{"formula": "N vacancy with added H near the interface of Si₃N₄ on the polar faces of GaN", "case": "interface 2, GaN (000-1) (N face)/amorphous Si₃N₄, d = 1.4 Å into the Si₃N₄", "xc": "HISS", "remark": "one site in one model; the passivant doesn't stay bonded at the defect; its depth differs with its charge; not checked against measurements", "binding energy relative to an isolated H atom (positive if bound) with the Fermi level at the valence band maximum of GaN [eV]": 6.35, "energy cost of removing the bound H as a free atom with E_F at mid-gap of GaN [eV]": 4.32}